First-principles data

| crystal | space group | system | method | remark | result |
|---|---|---|---|---|---|
| orthorhombic LaIrIn2 | Cmcm | (010) facet, 10.2 Å thin film | BEEF-vdW | - | calculated energy band gap 0.0 eV |
| tetragonal SnS2 | I41/amd | substitutional Si on the Sn site, substitution level 1/8 | MACE-MPA-0 (machine-learned potential) | - | substitution energy -0.2 eV |
| Pd2Ge | I4/mmm | - | r2SCAN+rVV10 | - | heat of formation -0.4 eV atom⁻¹ |
| rhombohedral ordered Mg0.2Cd0.4Zn0.4Se | R3m | (11-20) facet, 4.1 Å thin film | DFT (r2SCAN) | - | ionisation energy 6.1 eV |
| tetragonal ordered MgIn0.8Ga0.2 | P4/mmm | substitutional Cd on the In site (site 2 of 2), substitution level 1/16 | r2SCAN+rVV10+SOC | doubtful: it includes the strain energy of another functional's geometry | substitution energy 0.1 eV |
| BaAuGe | - | slab cut parallel to the (11-20) plane, ≈9-Å-thick layer with the outermost Ba substituted by Sr, indices in the ordered crystal's lattice basis | DFT-PBEsol | - | workfunction 3.6 eV |
| monoclinic ordered PbS0.75Se0.25 | P21/m | - | hybrid DFT (HSE06) | - | calculated smallest direct gap 0.829 eV |
| tetragonal Nb2IrSi2 | P4/mbm | (100) facet, 6.1 Å thin film | hybrid DFT (HSE06) | - | workfunction 4.6 eV |